Relaxed structures from a DFT study of Cd on Si's site at the perfect screw dislocation in Si (Fd-3m)

They can include metastable forms and reference structures, such as a clean host or a free molecule. Learned potentials proposed many of the starting structures, and made any amorphous part.

The defect in the dipole's cell (CdSi575, charge -1, net moment 1 μB), relaxed in r2SCAN:
576
Lattice="20.3435 -18.8596 1.9249 19.8426 18.8596 -1.9245 0 0 15.3992" pbc="T T T"
Si 28.89 9.817 -0.951
Si 13.282 8.964 -0.698
Si 26.656 9.071 -0.731
Si 13.279 6.609 -0.631
Si 15.501 9.774 -0.555
Si 24.409 13.012 -0.573
Si 17.764 5.875 -0.463
Si 24.444 5.922 -0.529
Si 19.982 6.682 -0.451
Si 19.972 9.039 -0.494
Si 22.194 9.844 -0.534
Si 15.497 12.133 -0.525
Si 22.186 12.203 -0.483
Si 17.716 12.934 -0.445
Si 17.793 3.52 -0.323
Si 17.691 15.29 -0.315
Si 19.903 16.105 -0.291
Si 13.57 -0.454 0.047
Si 15.735 0.361 -0.033
Si 32.387 0.433 0.002
Si 39.042 0.384 0.008
Si 19.839 18.457 -0.046
Si 5.591 0.44 0.082
Si 24.659 -3.502 0.39
Si 13.504 -2.813 0.358
Si 5.484 2.784 0.358
Si 34.541 3.512 0.407
Si 26.885 -2.7 0.529
Si 28.815 0.609 0.498
Si 11.318 -3.702 0.644
Si 32.328 2.731 0.571
Si 7.716 3.506 0.607
Si 11.306 -6.02 0.72
Si 7.71 5.88 0.701
Si 29.142 -6.67 0.825
Si 30.015 6.676 0.855
Si 30.02 9.033 0.927
Si 9.053 -6.685 1.047
Si 9.925 6.649 1.046
Si 9.926 9.012 0.965
Si 31.362 -5.908 1.184
Si 27.761 6.02 1.186
Si 12.165 9.748 1.19
Si 25.544 9.854 1.24
Si 31.339 -3.542 1.251
Si 12.205 2.675 1.347
Si 27.752 3.7 1.266
Si 14.411 5.84 1.34
Si 25.542 12.217 1.302
Si 6.76 -2.664 1.379
Si 16.632 6.644 1.436
Si 23.325 6.706 1.404
Si 16.625 9.001 1.385
Si 23.317 9.065 1.374
Si 18.845 9.805 1.43
Si 14.377 12.915 1.389
Si 4.541 -3.485 1.501
Si 33.565 -2.789 1.518
Si 25.575 2.79 1.534
Si 14.427 3.482 1.488
Si 21.105 5.902 1.481
Si 18.836 12.161 1.473
Si 21.054 12.968 1.465
Si 10.285 -0.55 1.603
Si 18.918 2.734 1.635
Si 21.13 3.546 1.612
Si 21.024 15.322 1.604
Si 33.498 -0.439 1.841
Si 25.523 0.426 1.828
Si 16.784 -0.434 1.949
Si 23.35 -0.384 1.913
Si 2.188 0.416 1.906
Si 12.405 0.352 1.881
Si 18.99 0.383 1.896
Si 35.716 0.361 1.936
Si 6.675 -0.34 2.027
Si 19.15 -16.123 2.183
Si 21.362 -15.307 2.203
Si 21.284 -3.538 2.205
Si 16.834 -2.786 2.182
Si 23.495 -2.725 2.248
Si 21.345 -12.952 2.333
Si 19.094 -6.695 2.336
Si 21.311 -5.891 2.345
Si 14.621 -3.589 2.288
Si 35.657 2.709 2.276
Si 4.358 3.574 2.284
Si 16.893 -12.202 2.376
Si 23.564 -12.149 2.406
Si 16.883 -9.849 2.426
Si 23.566 -9.79 2.438
Si 19.102 -9.05 2.381
Si 14.632 -5.943 2.419
Si 14.673 -12.995 2.473
Si 25.794 -6.626 2.506
Si 10.153 -2.773 2.512
Si 12.413 -9.088 2.626
Si 25.786 -8.983 2.573
Si 12.417 -6.74 2.632
Si 28.047 -3.491 2.573
Si 31.156 3.526 2.592
Si 28.031 -5.861 2.693
Si 8.813 2.865 2.654
Si 31.149 5.879 2.718
Si 8.709 0.559 2.931
Si 28.778 0.618 2.931
Si 28.891 9.835 2.906
Si 7.932 -5.865 3.038
Si 11.06 5.844 3.039
Si 32.512 -6.764 3.099
Si 28.904 2.925 3.128
Si 26.656 9.09 3.149
Si 7.944 -3.497 3.156
Si 30.256 -2.762 3.2
Si 11.062 3.479 3.18
Si 13.288 6.622 3.227
Si 26.652 6.738 3.162
Si 13.282 8.98 3.159
Si 24.437 5.932 3.329
Si 15.504 9.778 3.294
Si 22.191 9.838 3.313
Si 15.498 12.136 3.323
Si 24.405 13.001 3.267
Si 34.699 -3.584 3.436
Si 17.757 5.867 3.385
Si 19.977 6.676 3.395
Si 19.969 9.033 3.354
Si 22.184 12.196 3.364
Si 17.717 12.938 3.406
Si 3.391 -2.718 3.483
Si 15.566 2.694 3.47
Si 17.782 3.511 3.522
Si 24.453 3.575 3.451
Si 17.691 15.295 3.538
Si 36.917 -2.785 3.552
Si 22.243 2.768 3.56
Si 19.903 16.106 3.564
Si 26.744 -0.333 3.738
Si 3.239 -0.377 3.819
Si 36.887 -0.431 3.801
Si 15.608 0.353 3.825
Si 22.285 0.417 3.818
Si 39.089 0.385 3.845
Si 19.843 18.457 3.834
Si 13.382 -0.461 3.929
Si 20.098 -0.403 3.85
Si 5.405 0.436 3.897
Si 32.506 0.369 3.875
Si 22.491 -16.094 4.101
Si 18.031 -15.343 4.145
Si 17.953 -3.569 4.123
Si 20.163 -2.754 4.099
Si 24.64 -3.485 4.237
Si 13.491 -2.804 4.207
Si 30.391 -0.548 4.152
Si 5.471 2.794 4.208
Si 18.009 -12.985 4.28
Si 24.687 -12.932 4.333
Si 20.228 -12.179 4.269
Si 20.223 -9.821 4.308
Si 22.445 -9.017 4.348
Si 15.757 -6.722 4.333
Si 22.441 -6.657 4.295
Si 17.975 -5.923 4.255
Si 34.521 3.493 4.262
Si 13.542 -12.228 4.444
Si 15.76 -9.078 4.367
Si 24.663 -5.849 4.388
Si 26.861 -2.666 4.353
Si 32.299 2.691 4.409
Si 26.91 -12.151 4.503
Si 13.54 -9.878 4.507
Si 26.912 -9.796 4.514
Si 11.258 -3.525 4.459
Si 7.657 3.683 4.492
Si 11.265 -5.898 4.557
Si 7.67 6.001 4.566
Si 29.15 -6.686 4.681
Si 30.013 6.673 4.705
Si 29.142 -9.045 4.759
Si 9.93 9.02 4.815
Si 30.016 9.031 4.776
Si 9.048 -6.663 4.905
Si 9.923 6.663 4.89
Si 31.403 -6.022 5.003
Si 27.788 5.927 5.046
Si 31.41 -3.698 5.069
Si 27.791 3.567 5.141
Si 12.164 9.762 5.055
Si 25.526 9.883 5.094
Si 6.768 -2.696 5.201
Si 12.215 2.645 5.226
Si 14.413 5.822 5.19
Si 16.626 8.998 5.235
Si 23.31 9.069 5.226
Si 25.526 12.234 5.159
Si 14.383 12.909 5.245
Si 4.546 -3.502 5.34
Si 14.437 3.461 5.344
Si 21.096 5.907 5.332
Si 16.633 6.638 5.288
Si 23.313 6.711 5.257
Si 18.848 9.804 5.28
Si 18.84 12.162 5.323
Si 21.06 12.971 5.315
Si 33.594 -2.809 5.375
Si 25.572 2.794 5.382
Si 8.688 0.529 5.452
Si 18.907 2.736 5.483
Si 21.118 3.551 5.462
Si 21.032 15.328 5.454
Si 6.567 -0.372 5.733
Si 33.657 -0.449 5.708
Si 18.968 0.384 5.726
Si 25.643 0.444 5.657
Si 16.779 -0.435 5.755
Si 23.433 -0.371 5.755
Si 2.202 0.414 5.808
Si 35.826 0.36 5.779
Si 12.303 0.321 5.876
Si 19.166 -16.124 6.03
Si 16.826 -2.785 6.024
Si 21.377 -15.314 6.05
Si 14.616 -3.593 6.134
Si 21.288 -3.531 6.058
Si 23.502 -2.715 6.105
Si 35.674 2.702 6.116
Si 4.357 3.572 6.14
Si 21.354 -12.958 6.182
Si 16.884 -12.21 6.229
Si 19.1 -9.05 6.233
Si 19.094 -6.694 6.19
Si 21.313 -5.887 6.197
Si 14.662 -13.01 6.332
Si 23.573 -12.155 6.257
Si 16.879 -9.853 6.278
Si 23.567 -9.799 6.287
Si 14.632 -5.946 6.262
Si 25.793 -9.018 6.417
Si 12.408 -6.726 6.435
Si 25.787 -6.655 6.35
Si 28.008 -3.506 6.393
Si 8.821 2.752 6.36
Si 31.122 3.487 6.447
Si 12.406 -9.082 6.45
Si 28.013 -5.873 6.535
Si 10.163 -2.882 6.506
Si 31.132 5.856 6.563
Si 30.36 -0.584 6.656
Si 10.267 -0.577 6.781
Si 28.887 9.825 6.754
Si 7.915 -5.859 6.898
Si 30.257 -2.895 6.914
Si 11.042 5.841 6.882
Si 32.509 -6.746 6.982
Si 7.914 -3.495 7.035
Si 11.03 3.474 7.002
Si 26.644 6.747 6.973
Si 13.286 8.953 7
Si 26.65 9.091 6.977
Si 28.899 2.787 7.056
Si 13.282 6.601 7.068
Si 15.502 9.77 7.145
Si 24.408 13.012 7.132
Si 17.764 5.875 7.239
Si 24.434 5.933 7.173
Si 19.972 9.039 7.209
Si 22.193 9.845 7.168
Si 15.498 12.129 7.179
Si 22.185 12.204 7.219
Si 34.711 -3.596 7.297
Si 3.408 -2.721 7.328
Si 15.584 2.702 7.333
Si 24.449 3.578 7.302
Si 19.983 6.682 7.252
Si 17.716 12.933 7.256
Si 36.92 -2.786 7.41
Si 22.237 2.768 7.404
Si 17.794 3.52 7.38
Si 17.689 15.289 7.392
Si 19.902 16.103 7.413
Si 32.39 0.316 7.584
Si 22.275 0.415 7.636
Si 13.572 -0.453 7.749
Si 3.367 -0.378 7.686
Si 20.074 -0.403 7.684
Si 26.631 -0.378 7.675
Si 36.887 -0.435 7.682
Si 15.739 0.361 7.672
Si 39.07 0.385 7.708
Si 19.836 18.455 7.667
Si 5.592 0.439 7.783
Si 20.156 -2.754 7.947
Si 28.738 0.559 7.893
Si 22.489 -16.092 7.963
Si 18.04 -15.339 7.989
Si 17.944 -3.565 7.971
Si 18.013 -12.985 8.127
Si 20.231 -12.18 8.114
Si 22.437 -6.665 8.144
Si 17.966 -5.921 8.104
Si 24.64 -3.506 8.085
Si 13.505 -2.811 8.06
Si 5.484 2.783 8.058
Si 34.519 3.467 8.097
Si 24.69 -12.932 8.193
Si 20.223 -9.825 8.156
Si 15.751 -9.081 8.218
Si 22.444 -9.021 8.196
Si 15.746 -6.724 8.184
Si 24.659 -5.866 8.234
Si 26.859 -2.7 8.221
Si 32.299 2.645 8.225
Si 13.523 -12.227 8.295
Si 11.319 -3.699 8.345
Si 7.716 3.505 8.306
Si 26.905 -12.133 8.401
Si 13.523 -9.863 8.353
Si 26.908 -9.784 8.392
Si 11.306 -6.017 8.422
Si 7.71 5.879 8.4
Si 29.145 -6.68 8.527
Si 29.144 -9.042 8.61
Si 30.014 6.673 8.556
Si 30.02 9.032 8.627
Si 9.053 -6.678 8.75
Si 9.925 6.647 8.745
Si 9.925 9.009 8.664
Si 31.372 -5.936 8.858
Si 31.364 -3.575 8.934
Si 27.754 3.692 8.949
Si 27.76 6.01 8.875
Si 12.165 9.743 8.88
Si 12.204 2.676 9.048
Si 14.41 5.841 9.043
Si 25.543 9.856 8.951
Si 25.542 12.219 9.008
Si 6.76 -2.664 9.081
Si 16.632 6.644 9.138
Si 23.324 6.709 9.112
Si 16.623 9.001 9.088
Si 23.317 9.066 9.078
Si 18.844 9.806 9.132
Si 14.371 12.911 9.091
Si 4.54 -3.485 9.204
Si 33.583 -2.811 9.22
Si 25.57 2.793 9.226
Si 14.426 3.484 9.191
Si 21.105 5.903 9.185
Si 18.833 12.162 9.176
Si 21.052 12.968 9.167
Si 10.285 -0.549 9.303
Si 18.92 2.735 9.34
Si 21.132 3.546 9.32
Si 21.022 15.322 9.308
Si 33.509 -0.463 9.51
Si 25.498 0.432 9.531
Si 23.335 -0.383 9.611
Si 2.186 0.413 9.613
Si 12.405 0.353 9.583
Si 18.993 0.384 9.609
Si 35.72 0.353 9.604
Si 16.786 -0.433 9.657
Si 6.673 -0.339 9.73
Si 19.158 -16.123 9.884
Si 21.367 -15.307 9.903
Si 21.282 -3.541 9.905
Si 16.835 -2.786 9.885
Si 21.347 -12.953 10.033
Si 19.089 -6.702 10.036
Si 21.306 -5.896 10.044
Si 14.622 -3.589 9.99
Si 23.493 -2.726 9.951
Si 35.653 2.697 9.97
Si 4.357 3.571 9.984
Si 16.878 -12.222 10.075
Si 23.565 -12.151 10.106
Si 16.874 -9.864 10.125
Si 23.565 -9.794 10.137
Si 19.096 -9.059 10.08
Si 14.632 -5.944 10.121
Si 14.655 -13.028 10.169
Si 25.789 -6.635 10.204
Si 10.153 -2.771 10.213
Si 12.413 -9.089 10.327
Si 25.784 -8.989 10.272
Si 12.417 -6.741 10.332
Si 28.038 -3.507 10.256
Si 31.154 3.479 10.27
Si 28.024 -5.872 10.388
Si 28.789 0.565 10.354
Si 8.812 2.866 10.354
Si 31.151 5.845 10.404
Si 8.708 0.561 10.632
Si 28.893 9.83 10.607
Si 7.932 -5.862 10.741
Si 11.058 5.847 10.74
Si 32.509 -6.773 10.791
Si 30.258 -2.806 10.84
Si 28.912 2.848 10.777
Si 7.944 -3.495 10.857
Si 11.06 3.481 10.88
Si 13.284 6.631 10.928
Si 26.668 6.711 10.868
Si 13.276 8.992 10.862
Si 26.663 9.071 10.852
Si 24.444 5.928 11.032
Si 15.501 9.78 10.996
Si 22.19 9.838 11.016
Si 15.49 12.137 11.028
Si 24.404 13.002 10.97
Si 17.757 5.868 11.087
Si 19.977 6.676 11.098
Si 19.968 9.033 11.056
Si 22.183 12.196 11.066
Si 17.709 12.94 11.107
Si 34.687 -3.59 11.157
Si 3.388 -2.717 11.186
Si 15.567 2.696 11.173
Si 17.783 3.511 11.225
Si 24.469 3.572 11.158
Si 17.681 15.297 11.242
Si 36.903 -2.788 11.257
Si 22.256 2.765 11.264
Si 19.895 16.107 11.266
Si 26.799 -0.342 11.381
Si 3.237 -0.378 11.525
Si 36.84 -0.435 11.509
Si 32.477 0.341 11.519
Si 15.608 0.354 11.529
Si 22.312 0.414 11.537
Si 39.055 0.378 11.549
Si 19.823 18.457 11.535
Si 30.356 -0.571 11.57
Si 13.382 -0.46 11.63
Si 20.117 -0.402 11.561
Si 5.403 0.436 11.601
Si 22.489 -16.097 11.803
Si 18.026 -15.348 11.841
Si 17.957 -3.57 11.824
Si 20.169 -2.755 11.802
Si 24.654 -3.489 11.932
Si 13.491 -2.804 11.908
Si 5.47 2.794 11.91
Si 18.004 -12.991 11.979
Si 24.685 -12.936 12.034
Si 20.224 -12.183 11.967
Si 20.22 -9.825 12.007
Si 22.442 -9.02 12.047
Si 15.757 -6.727 12.032
Si 22.439 -6.66 11.993
Si 17.976 -5.925 11.955
Si 26.877 -2.673 12.049
Si 34.507 3.478 11.956
Si 13.537 -12.243 12.14
Si 15.757 -9.084 12.066
Si 24.661 -5.855 12.085
Si 32.289 2.66 12.102
Si 26.908 -12.155 12.203
Si 13.538 -9.889 12.204
Si 26.909 -9.801 12.214
Si 11.258 -3.526 12.159
Si 7.656 3.684 12.193
Si 11.265 -5.9 12.257
Si 7.669 6.003 12.266
Si 29.144 -6.691 12.38
Si 30.024 6.651 12.398
Si 29.138 -9.048 12.457
Si 9.928 9.026 12.516
Si 30.019 9.015 12.47
Si 9.049 -6.667 12.605
Si 9.921 6.667 12.592
Si 31.399 -6.027 12.687
Si 27.815 5.866 12.742
Si 31.374 -3.714 12.765
Si 27.834 3.483 12.846
Si 12.156 9.781 12.76
Si 25.531 9.873 12.792
Si 6.769 -2.695 12.901
Si 12.214 2.646 12.925
Si 14.409 5.828 12.89
Si 16.624 8.999 12.935
Si 23.313 9.065 12.926
Si 25.529 12.227 12.857
Si 14.372 12.917 12.947
Si 4.546 -3.501 13.041
Si 14.434 3.466 13.044
Si 21.1 5.905 13.032
Si 16.631 6.64 12.988
Si 23.319 6.707 12.959
Si 18.846 9.805 12.98
Si 18.838 12.163 13.02
Si 21.058 12.972 13.014
Si 33.55 -2.81 13.084
Si 25.598 2.778 13.083
Si 8.688 0.531 13.153
Si 18.913 2.735 13.183
Si 21.125 3.549 13.162
Si 21.032 15.329 13.151
Si 6.569 -0.372 13.434
Si 33.543 -0.449 13.434
Si 18.975 0.383 13.429
Si 25.75 0.435 13.355
Si 16.784 -0.436 13.455
Si 23.508 -0.374 13.462
Si 35.745 0.35 13.49
Si 2.188 0.414 13.508
Si 12.3 0.322 13.575
Si 19.153 -16.13 13.731
Si 21.366 -15.322 13.749
Si 16.828 -2.786 13.724
Si 14.617 -3.595 13.833
Si 21.302 -3.529 13.758
Si 23.523 -2.718 13.806
Si 35.654 2.699 13.819
Si 4.354 3.572 13.84
Si 21.346 -12.966 13.88
Si 16.878 -12.216 13.928
Si 19.099 -9.052 13.932
Si 19.097 -6.694 13.89
Si 21.318 -5.886 13.897
Si 14.657 -13.022 14.029
Si 23.564 -12.166 13.956
Si 16.877 -9.857 13.977
Si 23.557 -9.813 13.986
Si 25.771 -6.683 14.045
Si 14.632 -5.949 13.96
Si 12.407 -9.089 14.148
Si 25.78 -9.037 14.117
Si 12.408 -6.732 14.133
Si 27.997 -3.554 14.096
Cd 30.253 -0.521 14.13
Si 8.821 2.753 14.06
Si 27.985 -5.9 14.23
Si 10.162 -2.883 14.205
Si 31.135 3.478 14.156
Si 31.138 5.847 14.265
Si 10.266 -0.578 14.481
Si 7.916 -5.861 14.597
Si 30.218 -2.986 14.619
Si 11.042 5.844 14.582
Si 32.492 -6.723 14.689
Si 7.914 -3.497 14.734
Si 11.029 3.476 14.702
Si 26.659 6.721 14.662
Si 28.933 2.76 14.82
Si 34.689 -3.588 14.995
Si 3.408 -2.719 15.026
Si 15.583 2.702 15.029
Si 24.463 3.565 14.999
Si 36.902 -2.784 15.111
Si 22.248 2.763 15.102
Si 22.307 0.409 15.327
Si 3.366 -0.376 15.381
Si 20.095 -0.403 15.379
Si 26.753 -0.367 15.414
Si 36.846 -0.433 15.383
Si 20.162 -2.754 15.644
Si 22.484 -16.093 15.663
Si 18.026 -15.346 15.688
Si 17.949 -3.564 15.669
Si 18.008 -12.988 15.826
Si 20.227 -12.183 15.812
Si 22.442 -6.663 15.845
Si 17.969 -5.92 15.803
Si 24.687 -12.933 15.893
Si 20.223 -9.825 15.855
Si 15.752 -9.08 15.916
Si 22.444 -9.021 15.895
Si 15.748 -6.723 15.883
Si 24.666 -5.864 15.931
Si 13.526 -12.228 15.994
Si 26.903 -12.132 16.103
Si 13.524 -9.864 16.052
Si 26.908 -9.783 16.093
Si 29.143 -9.034 16.313
